Computed values

- N diffusion along the Σ5 (210)[001] symmetric tilt grain boundary in fcc Cu: r2SCAN (remark: this method missed its lab check) substitutional nitrogen energy relative to the most stable nitrogen state there 0.42 eV, energy of N in the interstitial position above its ground-state configuration there 0.00 eV